Calculations on CrCoP2 (010) in P2_1/m (10.7-Å-thick slab) with DFT (LDA) yield a vacuum work function of 4.80 eV.
Calculations on the (100) surface of TlSe-type InGaSe2 in I4/mcm (8.1 Å film) with r2SCAN+SOC yield a vacuum work function of 5.13 eV.